Compound, Space group, Theory, Remark, E_f [eV/atom]
Cu2 Nb1, "I4/mmm, no. 139", vdW-DF3-opt2, doubtful: it includes the strain energy of another functional's geometry, 0.05